First-principles data

Compound; Space group; System; Functional; Remark; Formation energy [eV/atom]; lab value
ordered SnHf₀.₅Ti₀.₅O₃; Amm2, no. 38; -; PBEsol; -; -2.5; -
InAl2AsSb2; Cm; -; PBE; -; -0.2; -
CdHgZnTe₃; P3m1, no. 156; -; r²SCAN; -; -0.4; -
Ag₄NBr; P4̄3m, no. 215; -; revPBE; -; 0.5; -
Sc₆AlN₇; C2/m, no. 12; -; PBE; -; -1.7; -
Ru₃PtIrSi₅; P4mm, no. 99; -; PBE; -; -0.5; -
ZrNb2MoN4; P2/m; -; PET-OMat-S (machine-learned potential); -; -0.9; -
Cu2BrI; P3m1; -; SevenNet-0 (machine-learned potential); -; -0.3; -
Ta₂GeC; P4̄m2, no. 115; -; PBE; -; 0.3; -
Zr₃V₉Ge₁₀; Cm, no. 8; -; PBE; -; -0.5; -
Be₄AgZn; F4̄3m, no. 216; -; PBE; -; 0.0; -
WV₃S₄Te₄; P3m1, no. 156; -; r2SCAN+rVV10; doubtful: it includes the strain energy of another functional's geometry; -0.6; -
Hf₃Pt; P6₃/mmc, no. 194; -; PBEsol; -; -0.4; -
NbSnS₄; P2/m, no. 10; -; PBE; doubtful: it includes the strain energy of another functional's geometry; -0.6; -
Ti₂Mo₂C₃Si; P6₃/mmc, no. 194; -; PBE; -; -0.4; -
SnO; -; sheet; PBE+D3; -; -1.1; -
cinnabar-phase HgSe; -; -; LDA; -; -0.1; HgSe (α, F-43m): formation enthalpy = -57.011 kJ/mol (298 K)
Pb₂RuHfO₆; I4/m, no. 87; -; PBEsol; -; -1.9; -
MoNbCN; P4/mmm, no. 123; -; PET-OMat-S (machine-learned potential); -; -0.4; -
TiWO₅; Pmm2, no. 25; -; PBEsol; -; -2.5; -
Pd₂GeBi; Cm, no. 8; -; PBE; -; -0.2; -
InAlO₃; R32, no. 155; R32 ordering, 88% unlike pairs; SevenNet-0+D3(BJ) (machine-learned potential); -; -2.3; -
YScInN₃; P3m1, no. 156; -; PET-OMAD-S (machine-learned potential); -; -1.2; -
TiV₃O₈; Pmm2, no. 25; -; PBE; -; -2.5; -